{"formula": "PdPbS4", "sg": "No. 12", "xc": "LDA", "density of electronic states g(E) within roughly 0.2 eV on either side of the Fermi level [states/eV per atom]": 0.126, "polycrystalline shear modulus in the Voigt-Reuss-Hill approximation [GPa]": 24.07, "VRH-averaged elastic modulus E [GPa]": 64.50, "Hill-averaged Poisson ratio": 0.340}
{"formula": "ordered SrMg0.5Zn0.5", "sg": "No. 123", "xc": "HSE", "density of electronic states g(E) within roughly 0.2 eV on either side of the Fermi level [states/eV per atom]": 0.680, "Fermi-surface average of vF [10⁵ m/s]": 4.298, "polycrystalline shear modulus in the Voigt-Reuss-Hill approximation [GPa]": 13.64, "VRH-averaged elastic modulus E [GPa]": 33.68, "c11 [GPa]": 37.91, "c12 [GPa]": 10.73}
{"formula": "ordered Ti2Se0.5S0.5", "sg": "No. 187", "case": "on the lattice of Hf4SeS", "xc": "HSE03", "remark": "doubtful: the average over energy may be far from the value at the Fermi level itself, and can even change the other way", "density of electronic states g(E) within roughly 0.2 eV on either side of the Fermi level [states/eV per atom]": 0.709}
{"formula": "LuPd", "sg": "No. 63", "case": "on the lattice of YPd", "xc": "AM05", "density of electronic states g(E) within roughly 0.2 eV on either side of the Fermi level [states/eV per atom]": 0.632, "Fermi-surface average of vF [10⁵ m/s]": 5.269}
{"formula": "HfIrAg2", "sg": "No. 123", "xc": "GGA-PBEsol", "density of electronic states g(E) within roughly 0.2 eV on either side of the Fermi level [states/eV per atom]": 0.822, "Fermi-surface average of vF [10⁵ m/s]": 3.297, "polycrystalline shear modulus in the Voigt-Reuss-Hill approximation [GPa]": 37.94, "VRH-averaged elastic modulus E [GPa]": 106.0, "c11 [GPa]": 234.5, "c12 [GPa]": 202.3}
{"formula": "AgRu2", "sg": "No. 140", "xc": "r2SCAN+SOC", "density of electronic states g(E) within roughly 0.2 eV on either side of the Fermi level [states/eV per atom]": 1.075}
{"formula": "cubic BaNbO3", "xc": "LDA (VWN)", "density of electronic states g(E) within roughly 0.2 eV on either side of the Fermi level [states/eV per atom]": 0.250}
{"formula": "FeCuAl", "sg": "No. 129", "xc": "optB88-vdW", "density of electronic states g(E) within roughly 0.2 eV on either side of the Fermi level [states/eV per atom]": 0.449, "spin polarization near the Fermi level [%]": -8.07, "largest atomic spin magnetic moment [Bohr magnetons]": 2.008}
{"formula": "Ti6Al2As", "sg": "No. 189", "case": "on the lattice of Ti6Ga2As", "xc": "HSE12s", "density of electronic states g(E) within roughly 0.2 eV on either side of the Fermi level [states/eV per atom]": 0.642}
{"formula": "NbV2Zn3", "sg": "No. 12", "case": "on the lattice of NbV2Al3", "xc": "HSE", "density of electronic states g(E) within roughly 0.2 eV on either side of the Fermi level [states/eV per atom]": 0.511}
{"formula": "AlY2Sc", "sg": "P4/mmm", "xc": "GGA-PBEsol", "density of electronic states g(E) within roughly 0.2 eV on either side of the Fermi level [states/eV per atom]": 1.182, "Fermi-surface average of vF [10⁵ m/s]": 2.215, "polycrystalline shear modulus in the Voigt-Reuss-Hill approximation [GPa]": 26.89, "VRH-averaged elastic modulus E [GPa]": 69.35, "c11 [GPa]": 88.70, "c12 [GPa]": 23.79}
{"formula": "NbPt2", "sg": "No. 227", "xc": "HSE12", "density of electronic states g(E) within roughly 0.2 eV on either side of the Fermi level [states/eV per atom]": 0.985, "polycrystalline shear modulus in the Voigt-Reuss-Hill approximation [GPa]": 106.8, "VRH-averaged elastic modulus E [GPa]": 283.6, "c11 [GPa]": 377.4, "c12 [GPa]": 222.1, "c44 [GPa]": 132.2}
{"formula": "Mo2Al3", "sg": "No. 83", "xc": "MS-B86bl", "density of electronic states g(E) within roughly 0.2 eV on either side of the Fermi level [states/eV per atom]": 0.610}
{"formula": "CdCo3O4", "sg": "No. 166", "xc": "GGA-PBEsol", "remark": "not the ground state", "density of electronic states g(E) within roughly 0.2 eV on either side of the Fermi level [states/eV per atom]": 1.193, "spin polarization near the Fermi level [%]": -76.70, "polycrystalline shear modulus in the Voigt-Reuss-Hill approximation [GPa]": 25.27, "VRH-averaged elastic modulus E [GPa]": 72.33, "c11 [GPa]": 229.9, "c12 [GPa]": 179.9}
{"formula": "NiCu3Ag2", "sg": "No. 164", "xc": "r2SCAN+rVV10", "density of electronic states g(E) within roughly 0.2 eV on either side of the Fermi level [states/eV per atom]": 0.442}
{"formula": "Re3Al2Si4", "sg": "C2", "xc": "revTPSS", "density of electronic states g(E) within roughly 0.2 eV on either side of the Fermi level [states/eV per atom]": 0.289}